| Crystal | Symmetry | Method | Reciprocal of the direction-averaged inverse hole effective mass [m_0] |
|---|---|---|---|
| SnSiO4 | C2 | PW91 | 1.986 |
| Cs2Pb2Cl3IBr2 | No. 25 | LDA | 0.198 |